First-principles data

## GeTiCSn (space group Pmm2), -1% biaxial strain in the (001) plane
PET-OMAD-S (machine-learned potential) results
mean atomic volume: 18.9 Å³/atom

## ScAlSi2O7 (space group C2)
DFT (PBE) results
directionally averaged hole effective mass (harmonic mean): 2.541 m0

## ReMoO6 (space group P4/mmm), on the lattice of CrMoO6
DFT (PBE) results
DOS near E_F (about ±0.2 eV): 0.147 states/eV per atom

## Ga4Al2SbPAs4 (space group C2), +2% biaxial strain in the (001) plane
PET-MAD-S 1.6+D3(BJ) (machine-learned potential) results
mean atomic volume: 23.5 Å³/atom